First-principles data

cubic Cr₆InP (space group Pm-3, no. 200) (at the lattice parameters of Cr₆AlP) was studied in SevenNet-l3i5 (machine-learned potential), where its longitudinal sound speed in the polycrystalline material equals 7.783 km/s, its transverse elastic wave velocity in the polycrystal equals 3.171 km/s and its Debye temperature from elastic wave velocities equals 472.6 K. Within r2SCAN meta-GGA, rhombohedral C₂CdFeO₆ (space group R-3, no. 148) (FM state) is found to have a cell volume per atom of 10.5 Å³ per atom. La2YAlO6 (space group R-3) was studied in MS2, where its calculated min. direct gap equals 4.680 eV. C6H6S6 (space group P21/c) was studied in r2SCAN+SOC, where its calculated VBM–CBM gap equals 2.52 eV.